Calculations on a surface Al atom (bonded to 6 Ru and 4 Al, and to N of the adsorbate; level with the adsorbate-free surface's top heavy atom) beside intact adsorbed pyrrole on pristine RuAl(110) (adsorbate coverage of 1.00 per nm²) with PBEsol ΔSCF on r²SCAN+rVV10 geometries (remark: its lab check passed, but had no case like this) yield a ΔEB(Al 2p3/2) relative to the substrate line of 0.61 eV.
With HSE06 ΔSCF on r²SCAN+rVV10 geometries, we obtain for a surface Al atom (bonded to 2 F and 2 O, and to O of the adsorbate; 1.2 Å below the adsorbate-free surface's top heavy atom) beside adsorbed atomic O on amorphous Al2O3 with a surface fluorine density of 7.2 nm⁻² (adsorbate coverage of 0.90 per nm²) (remark: its lab check passed, but had no case like this; one small patch, and a learned potential made the glass; the surface is metastable, as it has a lower form; a bond of the surface opens) a ΔEB(Al 2p3/2) relative to the substrate line of -0.62 eV.
Calculations on a surface Al atom (bonded to 6 Ni and 2 Al, and to O of the adsorbate; 0.2 Å above the adsorbate-free surface's top heavy atom) beside intact adsorbed hexafluoroacetylacetone (enol) on pristine NiAl(110) (adsorbate coverage of 1.08 per nm²) with RPBE ΔSCF on r²SCAN+rVV10 geometries (remark: its lab check passed, but had no case like this) yield a ΔEB(Al 2p3/2) relative to the substrate line of 0.42 eV.
With HSE06 ΔSCF on r²SCAN+rVV10 geometries, we obtain for a surface Al atom (bonded to 3 N, and to Cl of the adsorbate; level with the adsorbate-free surface's top heavy atom) beside reacted SiH2Cl2 (split into ClH2Si (on Al and N) and Cl (on Al)) on bare AlN(10-10) (coverage 1.08 per nm²) (remark: its lab check passed, but had no case like this; other products may be lower) a ΔEB(Al 2p3/2) relative to the substrate line of 1.28 eV.